Simulation summary

compound & case & method & remark & bond length d(O-H) [Å] & bond length d(O-Si) [Å] & r(O_surf–Zr_ads) [Å] \\
\hline
low-cristobalite SiO2 (101) facet terminated by single silanols at 4.9/nm² & surface O atom (bonded to H and Si, and to Zr of the adsorbate; 0.1 Å above the adsorbate-free surface's top heavy atom) beside the adsorbed product of the step O-H* + Zr(NEtMe)4 → O-Zr(NEtMe)3* + HNEtMe, surface coverage 0.61 nm⁻² & r2SCAN+rVV10 & the product may have lower forms & 0.96 & 1.65 & 2.55 \\